First-principles data

Formula  Symmetry  Case  Method  Largest principal refractive index at 450 nm
triclinic Y4Zr3O12  P-1, no. 2  gap: G0W0, wavelength: 450, height: 90  r2SCAN with the gap of G₀W₀@r2SCAN, with independent particles  2.02
double perovskite barium yttrium tantalate  Fm-3m, no. 225  -  r2SCAN with the gap of HSE06, with independent particles  2.08
triclinic CsSnS3  P-1, no. 2  -  r2SCAN with the gap of HSE06, with independent particles  2.49
monoclinic YO(OH) (yttrium oxyhydroxide)  P21/m, no. 11  -  r2SCAN with the gap of HSE06, with independent particles  1.89
Bi2InTaO7  Imma  -  r2SCAN with the gap of HSE06, with independent particles  2.62
cubic perovskite KPaO3  -  -  r2SCAN with the gap of HSE06, with independent particles  1.97
trigonal PbInIO6  P312, no. 149  -  r2SCAN with the gap of HSE06, with independent particles  2.17
BaYInO4  Pca21  -  r2SCAN with the gap of HSE06, with independent particles  2.04
cubic CsPaO3  Pm-3m, no. 221  gap: own, wavelength: 450, height: 90  r2SCAN, with independent particles  2.34
Cs2Mg2W3O12  P213  -  r2SCAN with the gap of HSE06, with independent particles  1.84
orthorhombic SrLaGaO4 (strontium lanthanum gallate)  Cmcm, no. 63  gap: G0W0, wavelength: 450, height: 90  r2SCAN with the gap of G₀W₀@r2SCAN, with independent particles  2.00
double perovskite NaLaMgWO6  C2/m, no. 12  -  r2SCAN with the gap of HSE06, with independent particles  2.16
orthorhombic ZrSnO4  Cmmm, no. 65  -  r2SCAN with the gap of HSE06, with independent particles  2.14
trigonal Ba5Nb4O15  P-3m1, no. 164  -  r2SCAN with the gap of HSE06, with independent particles  2.26
fergusonite YNbO4  C2/c  -  r2SCAN with the gap of HSE06, with independent particles  2.24
ScGaO3  C2/m  -  r2SCAN with the gap of HSE06, with independent particles  1.98
trigonal Ba3ZnTa2O9 (barium zinc tantalate)  P-3m1, no. 164  -  r2SCAN with the gap of HSE06, with independent particles  2.15
Mg3WO6  P21/c  -  r2SCAN with the gap of HSE06, with independent particles  2.20